Calculated properties

Q: What does ωB97X-D3(BJ) give for gaseous SiCpCl3⁺ (doublet, cation of: trichloro(cyclopentadienyl)silane)?
A: The zero point energy (ZPE) is 2.446 eV.

Q: What does ωB97X-D3(BJ) give for gaseous TiCl3(NEt2)⁺ (doublet, cation of: trichloro(diethylamido)titanium) (remark: the ion is at best metastable)?
A: The zero point energy (ZPE) is 3.915 eV.

Task: estimate the ωB97X-D3(BJ) result for gaseous IrI3 (name: iridium triiodide) (remark: a ground state's spin is unsure).
Answer: zero point energy (ZPE) 0.054 eV

Task: estimate the ωB97X-D3(BJ) result for gaseous PtBr3⁻ (singlet, anion of: platinum tribromide).
Answer: zero point energy (ZPE) 0.061 eV

Q: What does ωB97X-D3(BJ) give for gaseous Rh(OH)⁺ (quartet, cation of: hydroxorhodium) (remark: a ground state's spin is unsure)?
A: The zero point energy (ZPE) is 0.320 eV.

Task: estimate the ωB97X-D3(BJ) result for gaseous FeCl2(CO)3 (name: tricarbonyldichloroiron) (remark: a ground state's spin is unsure).
Answer: zero point energy (ZPE) 0.617 eV

Q: What does ωB97X-D3(BJ) give for gaseous InClBr2⁺ (doublet, cation of: dibromochloroindium)?
A: The zero point energy (ZPE) is 0.072 eV.

Task: estimate the ωB97X-D3(BJ) result for gaseous Mn(CO)4 (name: tetracarbonylmanganese) (remark: a ground state's spin is unsure).
Answer: zero point energy (ZPE) 0.895 eV

Q: What does ωB97X-D3(BJ) give for gaseous AlOCl2⁺ (singlet, rearranged, cation of: dichlorooxoaluminium)?
A: The zero point energy (ZPE) is 0.170 eV.

Task: estimate the ωB97X-D3(BJ) result for gaseous Y(OMe)2 (name: dimethoxoyttrium).
Answer: zero point energy (ZPE) 2.241 eV

Task: estimate the ωB97X-D3(BJ) result for gaseous Ir(OH)2⁻ (triplet, anion of: dihydroxoiridium).
Answer: zero point energy (ZPE) 0.667 eV, lowest harmonic vibrational wavenumber 146 cm-1 and maximum harmonic wavenumber ν̃_max 3836 cm-1

Task: estimate the ωB97X-D3(BJ) result for gaseous Ge(allyl)2⁺ (doublet, cation of: bis(allyl)germanium).
Answer: zero point energy (ZPE) 3.837 eV

Q: What does ωB97X-D3(BJ) give for gaseous PhCN⁺ (doublet, cation of: benzonitrile)?
A: The zero point energy (ZPE) is 2.676 eV.

Task: estimate the ωB97X-D3(BJ) result for gaseous AlMe2Ph⁻ (doublet, anion of: dimethyl(phenyl)aluminium).
Answer: zero point energy (ZPE) 4.369 eV

Q: What does ωB97X-D3(BJ) give for gaseous Co(allyl)(CO)3⁻ (doublet, rearranged, anion of: (allyl)tricarbonylcobalt)?
A: The zero point energy (ZPE) is 2.511 eV.

Task: estimate the ωB97X-D3(BJ) result for gaseous MnF4⁻ (quintet, anion of: manganese tetrafluoride).
Answer: zero point energy (ZPE) 0.216 eV, lowest harmonic vibrational wavenumber 85 cm-1 and maximum harmonic wavenumber ν̃_max 639 cm-1